Compound, Space group, System, Theory, Root-mean-square displacement of the atoms from their lattice sites [Å], "Largest principal strain against the perfect crystal at equal volume (in any cell, uncertain by up to 2 points) [%]"
NiSi, Pnma, "randomly distributed Ag_Ni substitutional defects, 24% of Ni sites, equivalent to 12.0 per 100 total lattice sites", PBEsol, 0.15, 1.0
CuAl₂, I4/mcm, "randomly distributed Re_Cu substitutional defects, 9% of Cu sites, equivalent to 2.9 per 100 total lattice sites", PBEsol, 0.05, 0.5
Ru, P6₃/mmc, "randomly distributed Ir_Ru substitutional defects, concentration of 6.2 per 100 host sites", PBEsol, 0.01, 0.1
NiAl, Pm-3m, "randomly distributed Re_Ni substitutional defects, 6% of Ni sites, equivalent to 2.8 per 100 total lattice sites", PBEsol, 0.04, 0.3